First-principles data

Compound; Space group; Theory; Shear modulus (Hill average) [GPa]; Young's modulus (Hill average) [GPa]; Elastic constant C11 [GPa]; Elastic constant C12 [GPa]; Elastic constant C13 [GPa]; Elastic constant C33 [GPa]
trigonal CHfZr; P3m1, No. 156; SevenNet-l3i5 (machine-learned potential); 52.37; 136.8; 240.4; 87.75; 58.81; 184.8